{"compound": "Cd2Hg2ZnS5 (cadmium mercury zinc sulfide)", "space_group": "Imm2, #44", "system": "(100) facet, 8.1 Å thick layer", "method": "rSCAN", "remark": "doubtful: it includes the strain energy of another functional's geometry", "surface energy γ [J m⁻²]": 0.36}
{"compound": "PtNiSi2", "space_group": "Pmn21", "system": "(100) surface, 7.0 Å film", "method": "DFT-PBEsol", "surface energy γ [J m⁻²]": 1.87}
{"compound": "hcp Rh", "space_group": "P6_3/mmc, #194", "system": "(0001) facet, 17.5 Å thick layer", "method": "DFT-PBEsol", "surface energy γ [J m⁻²]": 2.40}
{"compound": "intermetallic Fe3Sn", "space_group": "P6_3/mmc, #194", "system": "(0001) facet, 8.5 Å thick layer", "method": "DFT (r2SCAN)", "remark": "doubtful: it includes the strain energy of another functional's geometry", "surface energy γ [J m⁻²]": 1.41}
{"compound": "ZrO2", "space_group": "Pca21", "system": "(100) surface, 10.5 Å film", "expt.": "ZrO2 (monoclinic, P21/c): mean surface energy = 2.9 J/m² (surface enthalpy, hydrated surface, averaged over facets, calorimetry on nanoparticles)", "method": "DFT (LDA)", "remark": "doubtful: it includes the strain energy of another functional's geometry", "surface energy γ [J m⁻²]": 1.68}
{"compound": "CrFeSeTe", "space_group": "P3m1, #156", "system": "(11-20) facet, 3.9 Å thick layer", "method": "DFT-PBEsol", "surface energy γ [J m⁻²]": 0.47}
{"compound": "IrCoGe2", "space_group": "P21", "system": "(001) surface, 4.8 Å film", "method": "DFT-PBEsol", "surface energy γ [J m⁻²]": 1.34}
{"compound": "intermetallic Au3Mg2", "space_group": "P-3m1, #164", "system": "(0001) facet, 16.8 Å thick layer", "method": "PBE+D3(BJ)", "remark": "doubtful: it includes the strain energy of another functional's geometry", "surface energy γ [J m⁻²]": 1.07}
{"compound": "VNbSe4 (vanadium niobium selenide)", "space_group": "P2_1/c, #14", "system": "(001) facet, 11.5 Å thick layer", "method": "PET-OMat-S (machine-learned potential)", "surface energy γ [J m⁻²]": 0.49}
{"compound": "WMoN", "space_group": "I41md", "system": "(110) surface, 7.5 Å film", "method": "DFT-PBE", "surface energy γ [J m⁻²]": 2.80}
{"compound": "B3N2P", "space_group": "Cm, #8", "system": "(010) facet, 5.3 Å thick layer", "method": "DFT-PBE", "surface energy γ [J m⁻²]": 1.63}
{"compound": "Nb2AsP", "space_group": "Imm2, #44", "system": "(010) facet, 6.9 Å thick layer", "method": "PET-OMat-S (machine-learned potential)", "surface energy γ [J m⁻²]": 2.31}
{"compound": "HfZrO4 (hafnium zirconium oxide)", "space_group": "Cmmm, #65", "system": "(100) facet, 13.7 Å thick layer", "method": "AM05", "remark": "doubtful: it includes the strain energy of another functional's geometry", "surface energy γ [J m⁻²]": 0.97}
{"compound": "CuPt-ordered InAlP2", "space_group": "R3m, #160", "system": "(11-20) facet, 8.0 Å thick layer", "method": "CHGNet 0.3.0 (machine-learned potential)", "surface energy γ [J m⁻²]": 0.36}
{"compound": "intermetallic Cu3Al", "space_group": "P2_1/m, #11", "system": "(010) facet, 4.0 Å thick layer", "method": "DFT (r2SCAN)", "remark": "doubtful: it includes the strain energy of another functional's geometry", "surface energy γ [J m⁻²]": 1.72}
{"compound": "InAl4P2As3", "space_group": "R3m, #160", "system": "(11-20) facet, 6.0 Å thick layer", "method": "DFT-PBEsol", "surface energy γ [J m⁻²]": 0.82}
{"compound": "intermetallic CoCu", "space_group": "P-6m2, #187", "system": "(11-20) facet, 7.4 Å thick layer", "method": "PET-OMat-S (machine-learned potential)", "surface energy γ [J m⁻²]": 1.96}
{"compound": "CsKS (cesium potassium sulfide)", "space_group": "F-43m, #216", "system": "(110) facet, 5.5 Å thick layer", "method": "PBE+D3(BJ)", "remark": "doubtful: it includes the strain energy of another functional's geometry", "surface energy γ [J m⁻²]": 0.24}
{"compound": "intermetallic FeCoNi", "space_group": "Imm2, #44", "system": "(010) facet, 8.8 Å thick layer", "method": "SevenNet-0 (machine-learned potential)", "surface energy γ [J m⁻²]": 2.06}
{"compound": "RbScO2 (rubidium scandium oxide)", "space_group": "R-3m, #166", "system": "(11-20) facet, 9.6 Å thick layer", "method": "PET-MAD-S 1.6 (machine-learned potential)", "surface energy γ [J m⁻²]": 0.84}
{"compound": "Al2O3", "space_group": "Pbcn", "system": "(010) surface, 7.2 Å film", "expt.": "Al2O3 (phase not stated): mean surface energy = 0.905 J/m² (face)", "method": "DFT-PBEsol", "surface energy γ [J m⁻²]": 2.21}
{"compound": "HfTiO4 (hafnium titanium oxide)", "space_group": "P2_1/m, #11", "system": "(010) facet, 7.7 Å thick layer", "method": "DFT (r2SCAN)", "remark": "doubtful: it includes the strain energy of another functional's geometry", "surface energy γ [J m⁻²]": 0.62}
{"compound": "CsCl-type SrCd", "system": "(110) facet, 16.9 Å thick layer", "method": "SevenNet-0 (machine-learned potential)", "surface energy γ [J m⁻²]": 0.26}
{"compound": "MgZnSe2 (magnesium zinc selenide)", "space_group": "P3m1, #156", "system": "(11-20) facet, 10.4 Å thick layer", "method": "r2SCAN+D4", "remark": "doubtful: it includes the strain energy of another functional's geometry", "surface energy γ [J m⁻²]": 0.50}
{"compound": "TaVO5 (tantalum vanadium oxide)", "space_group": "P2_1/m, #11", "system": "(010) facet, 5.6 Å thick layer", "method": "DFT-PBE", "surface energy γ [J m⁻²]": 0.43}
{"compound": "TaWSi4 (tantalum tungsten silicide)", "space_group": "Cmmm, #65", "system": "(010) facet, 4.0 Å thick layer", "method": "PW91", "remark": "doubtful: it includes the strain energy of another functional's geometry", "surface energy γ [J m⁻²]": 2.17}
{"compound": "rock-salt PbTe", "space_group": "Fm-3m", "system": "(001) surface, 16.4 Å film", "method": "PET-MAD-S 1.6 (machine-learned potential)", "surface energy γ [J m⁻²]": 0.24}
{"compound": "Al2S3 (aluminum sulfide)", "space_group": "R-3c, #167", "system": "(0001) facet, 10.9 Å thick layer", "method": "DFT (r2SCAN)", "remark": "doubtful: it includes the strain energy of another functional's geometry", "surface energy γ [J m⁻²]": 0.26}
{"compound": "rutile VO2", "space_group": "P42/mnm", "system": "(100) surface, 4.6 Å film", "method": "PET-OMat-S (machine-learned potential)", "surface energy γ [J m⁻²]": 1.00}
{"compound": "Ta3Ge5Si", "space_group": "C2", "system": "(001) surface, 6.8 Å film", "method": "CHGNet 0.3.0 (machine-learned potential)", "surface energy γ [J m⁻²]": 0.75}
{"compound": "In3P2Sb", "space_group": "I-4m2, #119", "system": "(100) facet, 8.8 Å thick layer", "method": "r2SCAN+D3(BJ)", "remark": "doubtful: it includes the strain energy of another functional's geometry", "surface energy γ [J m⁻²]": 0.66}
{"compound": "rock-salt LiCl", "space_group": "Fm-3m", "system": "(001) surface, 7.6 Å film", "method": "PBE+D3(BJ)", "surface energy γ [J m⁻²]": 0.40}